Calculated properties

TASK on r2SCAN geometries predicts that MgZnO2 (Pmc21) with Ce on 12.5% of the Mg sites (2.6×10²¹ cm⁻³) (ordered alloy, periodic array of neutral dopants, at the undoped r2SCAN lattice, no spin-orbit coupling) (remark: the same calculation in HSE06 missed its lab check) has a shift of the absorption onset to higher energy on filling the rigid bands of the undoped host with as many electrons of 1.508 eV, an optical effective mass of the undoped host in the rigid-band approximation at the same electron concentration of 0.599 m₀ and a ħω_p (unscreened, undoped host in the RBA, equal electron density) of 2.47 eV.
r2SCAN gives ZnTe (F-43m) with As on 6.25% of the Te sites (1.1×10²¹ cm⁻³) (periodic array of neutral dopants, at the undoped r2SCAN+rVV10 lattice, no spin-orbit coupling) (remark: the same calculation in HSE06 missed its lab check) a doping-induced increase in optical bandgap of 0.338 eV, an optical (conductivity) effective mass of holes of 0.544 m₀ and an unscreened free-carrier plasma energy of 1.68 eV.
HSE06 on r2SCAN geometries gives GaAlAs2 (P-4m2) at a substitutional Te doping level of 1.4×10²¹/cm³ (6.25% of As positions) (neutral dopants arranged periodically in an ordered alloy, fixed undoped r2SCAN cell, without spin-orbit interaction) (remark: this method missed its lab check; the sampled k-points may miss some valleys) an absorption-edge blueshift for the pristine host with as many added electrons and a uniform compensating background of 0.457 eV, an electron effective mass from the plasma frequency (undoped host in jellium, same n) of 0.354 m₀ and an unscreened plasma energy ħω_p of the undoped host at the same electron density in jellium of 2.31 eV.
TASK on r2SCAN geometries gives InAs (F-43m) with Hg on 3.12% of the In sites (5.6×10²⁰ cm⁻³) (periodic array of neutral dopants, at the undoped r2SCAN+rVV10 lattice, no spin-orbit coupling) (remark: the same calculation in HSE06 missed its lab check) a Burstein–Moss shift ΔEBM (undoped host, rigid bands, same hole concentration) of 0.365 eV, a rigid-band optical mass of the undoped host at the same hole density of 0.460 m₀ and an unscreened plasma energy of the undoped host in the rigid-band approximation at the same hole concentration of 1.29 eV.
HSE06 on r2SCAN geometries predicts that InSb (F-43m) with S on 6.25% of the Sb sites (9.0×10²⁰ cm⁻³) (periodic array of neutral dopants, at the undoped r2SCAN+rVV10 lattice, no spin-orbit coupling) (remark: this method missed its lab check) has a shift of the absorption onset to higher energy on filling the rigid bands of the undoped host with as many electrons of 1.222 eV, an optical effective mass of the undoped host in the rigid-band approximation at the same electron concentration of 0.201 m₀ and a ħω_p (unscreened, undoped host in the RBA, equal electron density) of 2.49 eV.
LAK on r2SCAN geometries gives GaAlAs2 (P-4m2) at a substitutional C doping level of 1.4×10²¹/cm³ (6.25% of As positions) (neutral dopants arranged periodically in an ordered alloy, fixed undoped r2SCAN cell, without spin-orbit interaction) (remark: the same calculation in HSE06 missed its lab check) a Burstein–Moss shift ΔEBM (undoped host, rigid bands, same hole concentration) of 0.330 eV, a rigid-band optical mass of the undoped host at the same hole density of 0.526 m₀ and an unscreened plasma energy of the undoped host in the rigid-band approximation at the same hole concentration of 1.89 eV.
r2SCAN gives Te-doped GaSb (F-43m, 2.7×10²⁰ cm⁻³, 1.56% of Sb sites substituted) (neutral dopants in a periodic supercell, lattice constants fixed at the undoped r2SCAN+rVV10 values, without SOC) (remark: the same calculation in HSE06 missed its lab check) a shift of the absorption onset to higher energy on filling the rigid bands of the undoped host with as many electrons of 0.456 eV, an optical effective mass of the undoped host in the rigid-band approximation at the same electron concentration of 0.153 m₀ and a ħω_p (unscreened, undoped host in the RBA, equal electron density) of 1.58 eV.
LAK on r2SCAN geometries predicts that In2O3 (Ia-3) with Ce on 3.12% of the In sites (9.5×10²⁰ cm⁻³) (periodic array of neutral dopants, site beside 6 O, at the undoped r2SCAN lattice, site symmetry 2, no spin-orbit coupling) (remark: the same calculation in HSE06 missed its lab check; another form is close in energy, and other methods may prefer it; dopant states pin the Fermi level, so the carrier count is an estimate) has a shift of the absorption onset to higher energy on filling the rigid bands of the undoped host with as many electrons of 0.673 eV, an optical effective mass of the undoped host in the rigid-band approximation at the same electron concentration of 0.313 m₀ and a ħω_p (unscreened, undoped host in the RBA, equal electron density) of 1.21 eV.
LAK on r2SCAN geometries predicts that ZnSe (F-43m) with P on 1.56% of the Se sites (3.4×10²⁰ cm⁻³) (periodic array of neutral dopants, at the undoped r2SCAN lattice, no spin-orbit coupling) (remark: the same calculation in HSE06 missed its lab check) has a Burstein–Moss shift ΔEBM (undoped host, rigid bands, same hole concentration) of 0.178 eV, a rigid-band optical mass of the undoped host at the same hole density of 0.702 m₀ and an unscreened plasma energy of the undoped host in the rigid-band approximation at the same hole concentration of 0.821 eV.
TASK on r2SCAN geometries gives Sn-doped InGaZnO4 (R3m, 4% of Zn sites, 4.9×10²⁰ cm⁻³) (crystalline, separate Ga and Zn layers, periodic dopants (q = 0), undoped r2SCAN cell, w/o SOC) (remark: the same calculation in HSE06 missed its lab check) a shift of the absorption onset to higher energy on filling the rigid bands of the undoped host with as many electrons of 1.058 eV, an optical effective mass of the undoped host in the rigid-band approximation at the same electron concentration of 0.424 m₀ and a ħω_p (unscreened, undoped host in the RBA, equal electron density) of 1.79 eV.
HSE06 on r2SCAN geometries gives Zn2SnO4 (P4122):W_Zn 6.25%, 1.5×10²¹ cm⁻³ (neutral dopant in a periodic supercell, site coordinated by 6 O, undoped r2SCAN lattice parameters, site symmetry 2, without SOC) (remark: this method missed its lab check) a shift of the absorption onset to higher energy on filling the rigid bands of the undoped host with as many electrons of 1.384 eV, an optical effective mass of the undoped host in the rigid-band approximation at the same electron concentration of 0.454 m₀ and a ħω_p (unscreened, undoped host in the RBA, equal electron density) of 2.17 eV.
LAK on r2SCAN geometries predicts that F-doped InGaZnO4 (R3m, 1% of O sites, 4.9×10²⁰ cm⁻³) (Ga and Zn each in their own layers, supercell of neutral dopants, 3m dopant site with 1 Ga and 3 Zn nearest neighbors, lattice constants from undoped r2SCAN, SOC not included) (remark: the same calculation in HSE06 missed its lab check; another form is close in energy, and other methods may prefer it) has a shift of the absorption onset to higher energy on filling the rigid bands of the undoped host with as many electrons of 0.766 eV, an optical effective mass of the undoped host in the rigid-band approximation at the same electron concentration of 0.359 m₀ and a ħω_p (unscreened, undoped host in the RBA, equal electron density) of 1.37 eV.
r2SCAN gives GaAlAs2:Te (P-4m2, [Te] = 6.8×10²⁰ cm⁻³, 3.12% of As sites) (neutral dopants arranged periodically in an ordered alloy, fixed undoped r2SCAN cell, without spin-orbit interaction) (remark: the same calculation in HSE06 missed its lab check; the sampled k-points may miss some valleys) an absorption-edge blueshift for the pristine host with as many added electrons and a uniform compensating background of 0.365 eV, an electron effective mass from the plasma frequency (undoped host in jellium, same n) of 0.329 m₀ and an unscreened plasma energy ħω_p of the undoped host at the same electron density in jellium of 1.69 eV.
LAK on r2SCAN geometries gives Mn-doped InAs (F-43m, 5.6×10²⁰ cm⁻³, 3.12% of In sites substituted) (neutral dopants in a periodic supercell, lattice constants fixed at the undoped r2SCAN+rVV10 values, without SOC) (remark: the same calculation in HSE06 missed its lab check) a doping-induced increase in optical bandgap of 0.149 eV, an optical (conductivity) effective mass of holes of 0.529 m₀ and an unscreened free-carrier plasma energy of 1.20 eV.
r2SCAN predicts that Fd-3m Ge with [Be_Ge] = 1.4×10²¹ cm⁻³ (3.12% of lattice sites) (neutral dopants in a periodic supercell, undoped r2SCAN lattice parameters, without SOC, CBM taken at L) (remark: the same calculation in HSE06 missed its lab check) has a Burstein–Moss shift ΔEBM (undoped host, rigid bands, same hole concentration) of 1.310 eV, a rigid-band optical mass of the undoped host at the same hole density of 0.359 m₀ and an unscreened plasma energy of the undoped host in the rigid-band approximation at the same hole concentration of 3.24 eV.
HSE06 on r2SCAN geometries predicts that Zn2SnO4 (P4122):Cl_O 3.12%, 1.5×10²¹ cm⁻³ (neutral dopants in a periodic cell, adjacent to 3 Zn and 1 Sn, pure-host r2SCAN lattice, point group 1 at the site, spin-orbit coupling excluded) (remark: this method missed its lab check) has a shift of the absorption onset to higher energy on filling the rigid bands of the undoped host with as many electrons of 1.384 eV, an optical effective mass of the undoped host in the rigid-band approximation at the same electron concentration of 0.454 m₀ and a ħω_p (unscreened, undoped host in the RBA, equal electron density) of 2.17 eV.